Simulation summary

formula	system	theory	remark	lattice constant a [Å]	lattice constant c [Å]
wurtzite AlN alloyed with Ca and Si at 8.33% and 8.33% of the cation sites, respectively	stress-free, one quasi-random Al40Ca4Si4N48 cell	DFT (LDA)	not checked against measurements	3.124	5.000